DFT results

* CsKS (110) [F-43m], 8.2 Å slab: RPBE computed direct gap Eg,dir 1.806 eV
* Fe3Ag [Pm-3m]: MACE-MPA-0 (machine-learned potential) transverse elastic wave velocity in the polycrystal 2.429 km s⁻¹, Debye temperature (elastic) 341.8 K
* Cu5PdP2As2 [Fmm2]: DFT (PBE) formation energy from the elements 0.15 eV per atom
* zinc blende CdTe (110), 14.0 Å slab: PBE0@PBE computed direct gap Eg,dir 2.469 eV; vs lab value: bulk CdTe (F-43m): band gap = 1.44 eV (298 K)
* Sn2BiSb3Te8 [Pm], two-dimensional structure, layer number N = 1: rev-vdW-DF2 electron affinity χ 4.47 eV
* antifluorite Mg2Sn [Fm-3m], (111) surface, 15.7 Å film: r2SCAN meta-GGA VBM depth below vacuum 3.41 eV
* ZrP2 (010) [Pnma], 7.0 Å slab: DFT-LDA DOS within ~0.2 eV of EF 0.308 states/eV per atom
* WTeMo2O12 [P4]: DFT (PBEsol) formation energy from the elements -1.72 eV per atom